hexagonal lanthanum chloride (space group P63/m) was studied in r2SCAN+D3(BJ)-ATM, where its average ε_∞ equals 3.583, its isotropically averaged refractive index n(λ → ∞) equals 1.893 and its birefringence (n_e − n_o) equals 0.078. In experiments on it, the electronic permittivity is 3.71 (hexagonal, single crystal, in the basal plane, IR reststrahlen reflection fit) and the refractive index is 1.9 (at 335 nm, at emission peak wavelength).
The (101) surface of tetragonal BaCo2As2 (space group I4/mmm) (7.3 Å thick film) was studied in r2SCAN+rVV10 (remark: doubtful), where its largest atomic spin magnetic moment equals 1.089 μ_B.
Within PBE, BaZn2 (space group Imma) is found to have an a-axis lattice constant of 4.529 angstrom, a unit cell dimension b of 7.766 angstrom and a length of lattice vector c of 9.807 angstrom.
Within HSE06, a sheet of HfPtS4 (space group P2/m) (2 layers) (remark: doubtful: the cells may differ in a second way, such as a distortion that only some of them made, so their differences needn't come from the stated change) is found to have an ionisation energy of 6.63 eV.